Computed values

cubic ordered In₀.₂₅Al₀.₇₅P (P-43m), copper at the aluminum position, an ordered alloy, in the growth that favours it most, with chemical potentials relative to the elements of -0.08 eV for Cu and -1.28 eV for Al; r2SCAN with HSE06 band edges (remark: the defect may not keep this charge in a larger cell; not checked against measurements); formation energy at the VBM for charge state +3: 2.75 eV; formation energy at the VBM for charge state +2: 2.38 eV
amorphous In-Ga-Zn-O (In:Ga:Zn = 3:2:1), Zn atom (bonded to 4 O; 3.32 Å from the defect) at interstitial H (charge -1; as H on metal; nearest metals Zn at 1.8 Å, In at 1.8 Å, In at 2.7 Å, Zn at 3.3 Å and Zn at 3.3 Å); LAK on r2SCAN geometries (remark: such values missed their lab check; a learned potential made the glass; usually not the lowest form at this charge); QCC C_Q for Zn-67: 9.1 MHz
the reaction AlH(hfac)* → AlH* + hfac* on Al/Cu-terminated θ-CuAl2(101), hfac: hexafluoroacetylacetonate; harmonic transition-state theory on optB88-vdW//rev-vdW-DF2 (remark: the same calculation in rev-vdW-DF2 missed its lab check on barriers; the saddle has no imaginary mode on a rigid slab); base-10 logarithm of the forward reaction rate constant in s⁻¹ at 200 °C: -2.2; base-10 logarithm of the forward reaction rate constant in s⁻¹ at 300 °C: 0.6; base-10 logarithm of the forward reaction rate constant in s⁻¹ at 400 °C: 2.5
tetragonal ordered Mg₀.₅Zn₀.₅Se (P-4m2), zirconium at the zinc position, an ordered alloy, with the pure elements as reservoirs; DFT-HSE06 (remark: a hybrid suits this metal reservoir poorly; not checked against measurements); formation energy for EF in the middle of the band gap: -0.04 eV; defect charge state q (EF at midgap): 2 e; formation energy at the VBM for charge state +2: -2.98 eV; formation energy at the VBM for charge state +1: -1.44 eV; formation energy at the VBM for charge state 0: 1.20 eV
Ir(acac)2 + H → Ir(acac) + H(acac) (all species adsorbed on Ir(100)), Hacac: acetylacetone (enol), acac: acetylacetonate; optB88-vdW//rev-vdW-DF2 (remark: the same calculation in rev-vdW-DF2 missed its lab check; the saddle is only one stage's, and another may be higher; the barrier may be far too high, as the path may not begin at the reactant's lowest pose; DFT didn't follow the whole path; the saddle is mainly another motion than the bond's breaking); activation energy relative to the separately adsorbed reactants: 1.89 eV
O out-diffusion at Si-terminated TaSi₂(10-12), the most weakly bound atom of an adsorbed layer of 9.8 O atoms/nm² (10 per cell), with the others left on the surface, from its most stable site 2.15 to 4.3 Å deep to that up to 2.15 Å deep; RPBE on rescaled rev-vdW-DF2 geometries (remark: not checked against measurements; the saddle leads to a state with a displaced host atom; not the effective barrier, as the route passes a lower minimum that would trap the atom); saddle-point energy relative to the initial site, ZPE not included: 0.64 eV
amorphous oxide of Ga and Zn in the atomic ratio 1:5, Zn atom (bonded to 4 O at 1.92 to 2.08 Å), defect-free, quenched sample 7; r2SCAN with semicore states (remark: such values missed their lab check; a learned potential made the glass); QCC C_Q for Zn-67: -23.4 MHz
uncovered (0001) face of ruthenium, C atom (in C14H18Ru; bonded to 2 H and 2 C; one of 2 alike) of reacted Ru(EtCp)2 (rearranged), coverage 0.99 per nm²; PBEsol ΔSCF on r2SCAN+rVV10 geometries (remark: not checked against measurements; other products may be lower; the hole is probably overscreened in this small cell; a charge-transfer final state, so the main line may lie higher); core-level C 1s binding-energy shift (relative to C bonded to 2 H and 2 C in gaseous Ru(EtCp)2, after adding the adsorbate-free surface's work function): 0.26 eV
O_i near the SiO₂/Si-strained Si₀.₅Ge₀.₅(001) interface, 2.4 Å into the amorphous SiO2 from interface 1, bonded to 2 Si at charge 0, bonded to 2 Si at charge -2, Fermi level at the VBM of Si0.5Ge0.5, against O2 molecules; HISS (remark: one site in one model; includes a wider rearrangement of the stack; not converged with the cell's size; its depth differs with its charge; not checked against measurements); formation energy of the -2 charge state: 0.14 eV
sapphire (Al₂O₃), defect pair of zirconium at the aluminum position and nitrogen at the oxygen position, charge -1, spin 1/2, about C1 symmetry, nucleus: O with 3 Al at 1.79 to 1.99 Å and 1 Zr at 2.09 Å, 2.09 Å from the atom with the most spin; r2SCAN on HSE06 geometries; eQV_zz/h at the ¹⁷O nucleus: -2.47 MHz; Voronoi spin population of the atom: 0.065 electrons
amorphous In-Ga-Zn-O (In:Ga:Zn = 1:2:1), O atom (neighbours Ga at 1.94 Å (which has 4 O), Ga at 2.12 Å (5 O), In at 2.15 Å (6 O), In at 2.30 Å (4 O); 2.18 Å from the defect) at an O vacancy with one H 3.5 Å away (charge -1; as H on metal; the missing O was bonded to 1 In and 2 Ga; the metals nearest to the vacant site are In at 1.5 Å, Ga at 1.7 Å, In at 2.6 Å, Ga at 2.9 Å and Ga at 3.2 Å); DFT-r2SCAN (remark: not checked against measurements; a learned potential made the glass; metals trap two of the electrons, and in HSE06 such forms are almost never as stable as charge +1; without the cell's charged background, about 0.2 eV higher per unit of positive charge; with the core hole its sign may differ); initial-state O 1s core-level binding energy shift relative to the O average in the defect-free film: -0.98 eV; initial-state ΔBE(O 1s) vs. the same atom without the defect: -1.02 eV
C₂H₆* → C₂H₅* + H* on Al/Ru-terminated RuAl(110); harmonic transition-state theory on rev-vdW-DF2 (remark: this method missed its lab check on barriers); base-10 logarithm of the forward reaction rate constant in s⁻¹ at 200 °C: 7.1; base-10 logarithm of the forward reaction rate constant in s⁻¹ at 300 °C: 8.1; base-10 logarithm of the forward reaction rate constant in s⁻¹ at 400 °C: 8.8; log10 of the site-normalized backward rate constant in s⁻¹ at unit coverages, 300 °C: 6.7; log10 of the fraction of gas-phase collisions with the surface that lead to reaction at 300 °C: -3.5
amorphous oxide of Ga and Zn in the atomic ratio 1:2, O atom (bonded to 4 Zn; 3.07 Å from the defect) at interstitial H (charge +1; as a hydroxyl; nearest metals Ga at 2.4 Å, Zn at 2.5 Å, Zn at 2.5 Å, Zn at 2.7 Å and Zn at 2.7 Å); HSE06 on r2SCAN geometries (remark: such values missed their lab check; a learned potential made the glass; includes a lasting rearrangement of the glass); NQCC C_Q for ¹⁷O: 2.38 MHz
amorphous In-Ga-Zn-O (In:Ga:Zn = 1:4:1), Ga atom (bonded to 5 O; 2.87 Å from the defect) at an O vacancy holding two H (charge 0; as two H on metals; the missing O was bonded to 1 In, 1 Ga and 1 Zn; nearest metals Zn at 2.1 Å, Ga at 2.2 Å, In at 2.6 Å, Ga at 2.8 Å and Zn at 3.1 Å); DFT-r2SCAN (remark: such values missed their lab check; a learned potential made the glass); NQCC C_Q for Ga-71: 23.2 MHz; electric field gradient asymmetry parameter: 0.43
Pd atom inserted into amorphous Si₃N₄, mean over cells' lowest sites; DD-PBE0 on r2SCAN geometries (remark: not checked against measurements; a learned potential made the glass; the guest binds to a flaw of the glass in some cells); ε(2+/+) − Ev: 1.25 eV; ε(+/0) − Ev: 1.80 eV
rearranged form of α-cristobalite SiO2(101) with NH2, after replacing 4.9 NH2 per nm² by F, reaction NH2(surface) + HF(g) → F(surface) + NH3(g), 1.63 nm² cell; r2SCAN+rVV10 (remark: not checked against measurements; a rebuilt layer, which a real surface needn't reach; the surface is metastable, as it has a lower form); avg. reaction energy, zero to current coverage: -0.82 eV; mean differential reaction energy over the coverage step from 3.7 per nm² to this coverage: -0.77 eV
F_O in amorphous In-Ga oxide (In:Ga = 3:1), at an O site originally bonded to Ga at 1.85 Å, In at 2.17 Å, In at 2.31 Å, In at 2.32 Å; DD-PBE0 (remark: a learned potential made the glass; not checked against measurements; one site in one model); Fermi level, counted upwards from the conduction band minimum, at which the ion takes two electrons and parts into a neutral O vacancy and a distant ion (charge +1): 0.60 eV
O interstitial near the amorphous HfO₂/amorphous InGaZnO₄ interface, 0.7 Å into the amorphous InGaZnO4 from interface 1, bonded to 1 In + 1 O at charge +1, bonded to 1 Ga + 1 In + 1 Zn at charge -2; TASK (remark: one site in one model; a metastable level in HSE06; includes a wider rearrangement of the stack; the defect moves or rebonds away from this site; not converged with the cell's size; its depth differs with its charge; the same calculation in HSE06 missed its lab check); (-1/-2) charge transition level above the VBM of amorphous InGaZnO₄: 1.31 eV
gaseous Te(NEtMe)2⁻, doublet, anion of: bis(ethylmethylamido)tellurium; ωB97X-D3(BJ); zero-point energy: 5.927 eV
P21/c Hf₀.₅Zr₀.₅O₂ with C substituting on 3.12% of anion sites, charge-balanced by O vacancies at 3.12% site concentration, stress-free, one quasi-random Hf16Zr16C2O60 cell; DFT (LDA) (remark: not checked against measurements); average high-frequency dielectric constant ε∞: 5.41
polar orthorhombic (Pca21) ZrO2 with Mg on 6.25% of the cation sites and Nb on 12.5% of the cation sites, stress-free, one quasi-random Zr26Nb4Mg2O64 cell; DFT-PBEsol (remark: not checked against measurements); Hill-averaged bulk modulus: 189 GPa; Hill shear modulus, GH: 96 GPa
2H-MoTe2 (P63/mmc) with Sb on 2.08% of the Te sites (5.4×10²⁰ cm⁻³), bulk layered crystal, periodic array of neutral dopants, at the undoped r2SCAN+rVV10 lattice; r2SCAN on r2SCAN+rVV10 geometries (remark: not checked against measurements); spin–orbit coupling (SOC) contribution to the depth of EF below the valence band top for the pure host with rigid bands at the same hole density: -0.018 eV
(0001) surface of β-Si₃N₄ covered with NH₂ (6.0 nm⁻²) and NH (6.0 nm⁻²), reaction N-H* + N-Ta(NMe2)4* → (N)2Ta(NMe2)3* + HNMe2 (later ligand exchange; following N-H* + Ta(NMe2)5 → N-Ta(NMe2)4* + HNMe2; the grafted Ta is bonded to one NH of the surface), 1.50 nm² cell; r2SCAN+rVV10 (remark: this method missed its lab check on barriers; may be largely strain); energy barrier: 1.44 eV; back-reaction barrier from the surface-bound products: 0.77 eV
a-Si₂N₂O (1.7 NH₂ nm⁻², 3.4 OH nm⁻², 3.4 NH nm⁻²), etch step (*N)(*O)2Si(NH2) + HF(g) + NH3(g) → (*N)(*O)SiF(NH2) + *OH + NH3(g) (HF breaking the Si-O back bond, with NH3 as the proton's relay), at the Si that starts bonded to O at 1.63, O at 1.64, N at 1.71 and N at 1.72 Å, whose 1.63 Å bond breaks, 1.18 nm² cell; HSE06-D3(BJ)//r2SCAN+rVV10 (remark: r2SCAN+rVV10 missed its lab check on barriers; a higher saddle may lie on the way; its edge-sharing tetrahedra may be unusually reactive; one patch of a glass that a learned potential made; one site of one small amorphous model; the saddle covers only a later part of the step; the surface is metastable, as it has a lower form); ΔE‡ measured from the separated reactants: -0.43 eV
Σ3 (11-1)/(-1-15)[1-10] asymmetric tilt grain boundary in fcc Cu, pulled along its normal at 0 K with the lateral lattice held, 39-site bicrystal 2.5 Å across at its narrowest with boundaries 14 Å apart, 450 eV cutoff, strain counted from the clean bicrystal's length, tension positive; RPBE; normal component of stress at 0% extension: -0.3 GPa; normal component of stress at 3% extension: 4.3 GPa; normal component of stress at 6% extension: 8.0 GPa; normal component of stress at 9% extension: 10.8 GPa; normal component of stress at 12% extension: 12.1 GPa; normal component of stress at 15% extension: 13.2 GPa
F on S's site in free-standing monolayer WS2 (2H) under 2% biaxial compression; r2SCAN+rVV10 (remark: a lower bound, as the guest's own compounds aren't counted; not checked against measurements); neutral defect formation energy (W-rich, F from F₂ gas): -1.63 eV; neutral defect formation energy (S-rich, F from F₂ gas): -0.38 eV
α-quartz GeO2 (P3121), Al on Ge's site next to N on O's site, in its lowest form at each charge; DFT-HSE06 (remark: the supercell may bias an open shell's anisotropy; depends on the cell's size; not checked against measurements); lowest eigenvalue of the elastic dipole tensor in charge state +1, with the Fermi level at the VBM (positive for lattice expansion): -16.6 eV; intermediate principal component of the defect elastic dipole in charge state +1, Fermi energy at the valence-band maximum, positive for a defect that expands the host: 3.9 eV; P_max(q = +1, EF = E_VBM), largest eigenvalue of the elastic dipole tensor (positive = expansion): 5.9 eV
H interstitial near the HfO₂/GaN(0001) interface, 4.6 Å into the amorphous HfO2 from interface 2, the N face, (000-1), of GaN against HfO2, bonded to 1 O at charge +1, bonded to 3 Hf at charge -1; DFT-HSE06 (remark: one site in one model; the H stays a proton, with its electrons on the stack's own atoms); net spin magnetic moment in charge state 0: 1 μ_B; shortest bond distance from the H atom, to a neighbouring O, charge state 0: 0.971 Å; q_IAO(H), charge state 0: 0.37 e; largest atomic Hirshfeld spin population, on Hf, charge state 0: 0.28 μ_B
rutile SnO₂ (P4₂/mnm), vanadium at the tin position, charge 0, spin 1/2, about D2h symmetry, nucleus: Sn with 6 O at 2.05 to 2.10 Å, 3.69 Å from the atom with the most spin, mean of 4 alike; DD-PBE0 on HSE06 geometries; Voronoi spin population of the atom: 0.000 electrons
alpha-GaN, defect pair of the fluorine interstitial and indium at the gallium position, in its lowest form at each charge; DFT-HSE06 (remark: not checked against measurements); variation in defect formation energy with Fermi level at the top of the valence band, charge state -1, isotropic volume change of -1.5%: 285 meV; variation in defect formation energy with Fermi level at the top of the valence band, charge state -1, isotropic volume change of +1.5%: -275 meV; change in defect formation energy at -2% biaxial strain in the (001) plane for charge state -1, with the Fermi level at the VBM: 543 meV; change in defect formation energy at +2% biaxial strain in the (001) plane for charge state -1, with the Fermi level at the VBM: -659 meV; strain-induced shift in formation energy for the lowest-energy defect orientation, uniaxial stress along [100], -1% strain, q = -1, EF = E_VBM: 51 meV; strain-induced shift in formation energy for the lowest-energy defect orientation, uniaxial stress along [100], +1% strain, q = -1, EF = E_VBM: -132 meV
zinc-blende ZnS (F-43m), Sr on Zn's site; DD-RSH-CAM; shortest Sr–S separation, defect charge +1: 2.73 Å; Sr off-site displacement, q = +1: 0.88 Å; shortest Sr–S separation, defect charge 0: 2.67 Å; Sr off-site displacement, q = 0: 0.13 Å
diamond (C), defect pair of a substitutional germanium atom and a substitutional beryllium atom, charge -1, spin 1/2, about C3v symmetry, nucleus: C with 3 C at 1.51 to 1.53 Å and 1 Be at 1.61 Å, 2.52 Å from the atom with the most spin, mean of 3 alike; r2SCAN on HSE06 geometries; Voronoi spin population of the atom: 0.067 electrons